amorphous InGaZnO4 quenched at 3 K/ps, O atom (bonded to 1 Ga and 3 Zn; 2.08 Å from the defect) at interstitial H (charge -1; as a hydroxyl; nearest metals Ga at 2.4 Å, Ga at 2.5 Å, Zn at 2.5 Å, Ga at 2.8 Å and In at 2.8 Å); LAK on r2SCAN geometries (remark: such values missed their lab check; a learned potential made the glass; the structure isn't a minimum in HSE06; metals trap two of the electrons, and in HSE06 such forms are almost never as stable as charge +1; includes a lasting rearrangement of the glass); quadrupole coupling C_Q of ¹⁷O -2.37 MHz
amorphous In-Ga-Zn-O (In:Ga:Zn = 1:3:6), O atom (bonded to 1 In and 2 Zn at 1.86 to 2.16 Å), quenched sample no. 2, free of defects; HSE06 on r2SCAN geometries (remark: such values missed their lab check; a learned potential made the glass); quadrupole coupling C_Q of ¹⁷O 3.72 MHz
amorphous In-Ga-Zn oxide (In:Ga:Zn = 5:1:3), O atom (bonded to 3 In and 1 Zn; 3.50 Å from the defect) at an O vacancy holding two H (charge 0; as two H on metals; the missing O was bonded to 2 In and 1 Zn; nearest metals In at 2.1 Å, In at 2.1 Å, Zn at 2.2 Å, In at 3.2 Å and Zn at 3.2 Å); LAK on r2SCAN geometries (remark: such values missed their lab check; a learned potential made the glass); quadrupole coupling C_Q of ¹⁷O -0.84 MHz
amorphous In-Ga-Zn-O (In:Ga:Zn = 10:1:1), O atom (bonded to 3 In and 1 Ga; 3.76 Å from the defect) at an O vacancy holding two H (charge 0; as two H on metals; the missing O was bonded to 3 In and 1 Zn; nearest metals In at 2.1 Å, In at 2.2 Å, Zn at 2.3 Å, In at 3.1 Å and In at 3.2 Å); HSE06 on r2SCAN geometries (remark: such values missed their lab check; a learned potential made the glass); quadrupole coupling C_Q of ¹⁷O -3.34 MHz
amorphous In-Ga-Zn-O (In:Ga:Zn = 1:2:1), O atom (neighbours Zn at 1.87 Å (which has 3 O), Ga at 1.88 Å (5 O), Zn at 2.09 Å (4 O), In at 2.36 Å (6 O); 2.41 Å from the defect) at an O vacancy (charge +2; the missing O was bonded to 1 Ga and 3 Zn; nearest metals Zn at 2.2 Å, Zn at 2.4 Å, Ga at 2.7 Å, Zn at 2.9 Å and In at 3.5 Å); r2SCAN meta-GGA (remark: such values missed their lab check; a learned potential made the glass; the sign means little, as η is near 1); quadrupole coupling C_Q of ¹⁷O -3.25 MHz; field-gradient asymmetry η 0.88
amorphous In-Ga-Zn-O (In:Ga:Zn = 4:2:3), O atom (bonded to 2 In and 1 Ga at 1.84 to 2.14 Å), quenched sample no. 2, free of defects; r2SCAN with semicore states (remark: such values missed their lab check; a learned potential made the glass; the sign means little, as η is near 1); quadrupole coupling C_Q of ¹⁷O -3.37 MHz
amorphous In-Ga-Zn-O (In:Ga:Zn = 1:3:2), O atom (bonded to 2 In, 1 Ga and 1 Zn; 3.92 Å from the defect) at an O vacancy (charge 0; the missing O was bonded to 1 In and 2 Ga; nearest metals Ga at 1.5 Å, Ga at 1.6 Å, In at 2.7 Å, Zn at 3.3 Å and In at 3.5 Å); LAK on r2SCAN geometries (remark: such values missed their lab check; a learned potential made the glass); quadrupole coupling C_Q of ¹⁷O -2.50 MHz
indium zinc oxide (amorphous, 1 In per 5 Zn), O atom (bonded to 1 In and 3 Zn; 3.43 Å from the defect) at interstitial H (charge +1; as a hydroxyl; nearest metals Zn at 2.5 Å, Zn at 2.5 Å, Zn at 2.5 Å, Zn at 2.6 Å and Zn at 2.7 Å); HSE06 on r2SCAN geometries (remark: such values missed their lab check; a learned potential made the glass; the sign means little, as η is near 1); quadrupole coupling C_Q of ¹⁷O 0.96 MHz
indium gallium oxide (amorphous, 1 In per 1 Ga), O atom (bonded to 1 In and 2 Ga; 3.96 Å from the defect) at interstitial H (charge +1; as a hydroxyl; nearest metals Ga at 2.4 Å, In at 2.6 Å, Ga at 2.9 Å, In at 3.0 Å and In at 3.2 Å); LAK on r2SCAN geometries (remark: such values missed their lab check; a learned potential made the glass); quadrupole coupling C_Q of ¹⁷O 4.59 MHz
amorphous In-Ga-Zn-O (In:Ga:Zn = 1:1:2), O atom (bonded to 1 Ga and 2 Zn; to 1 In, 1 Ga and 2 Zn without the defect; 2.49 Å from the defect) at an O vacancy (charge 0; the missing O was bonded to 1 In, 1 Ga and 2 Zn; nearest metals In at 1.5 Å, Zn at 2.2 Å, Zn at 2.3 Å, Ga at 2.7 Å and Zn at 3.5 Å); r2SCAN meta-GGA (remark: such values missed their lab check; a learned potential made the glass); quadrupole coupling C_Q of ¹⁷O 4.83 MHz; field-gradient asymmetry η 0.47
amorphous In-Ga oxide (In:Ga = 1:2), O atom (bonded to 1 In and 2 Ga; 3.08 Å from the defect) at an O vacancy holding one H (charge -1; as H on metal; the missing O was bonded to 2 In and 2 Ga; nearest metals Ga at 1.9 Å, Ga at 2.4 Å, In at 2.5 Å, In at 2.6 Å and In at 2.7 Å); r2SCAN meta-GGA (remark: such values missed their lab check; a learned potential made the glass; metals trap two of the electrons, and in HSE06 such forms are almost never as stable as charge +1); quadrupole coupling C_Q of ¹⁷O 4.21 MHz; field-gradient asymmetry η 0.68
indium zinc oxide (amorphous, 2 In per 1 Zn), O atom (bonded to 3 In and 1 Zn at 2.01 to 2.23 Å), quenched sample no. 1, free of defects; HSE06 on r2SCAN geometries (remark: such values missed their lab check; a learned potential made the glass); quadrupole coupling C_Q of ¹⁷O -2.95 MHz
amorphous In-Ga-Zn oxide (In:Ga:Zn = 3:1:1), O atom (bonded to 2 Ga; 3.18 Å from the defect) at interstitial H (charge -1; as H on metal; nearest metals In at 1.8 Å, In at 2.2 Å, Ga at 2.9 Å, In at 3.0 Å and Zn at 3.7 Å); LAK on r2SCAN geometries (remark: such values missed their lab check; a learned potential made the glass; usually not the lowest form at this charge; includes a lasting rearrangement of the glass); quadrupole coupling C_Q of ¹⁷O -5.81 MHz